Formula & Method & Remark & Thermochemical threshold energy at 0 K [eV] \\
\hline
gas-phase dissociative electron attachment e⁻ + SiMe(NHMe) → SiMe⁻ + NHMe & B2GP-PLYP-D3(BJ)//ωB97X-D3(BJ) & not checked against measurements & 3.53 \\